First-principles data

## K2TaNbO4 (Pmma)
r2SCAN+rVV10 results
mean atomic volume: 12.5 A^3/atom

## Al₂CoIr (Fm3̄m)
r2SCAN results
total magnetic moment per atom: 0.00 Bohr magnetons per atom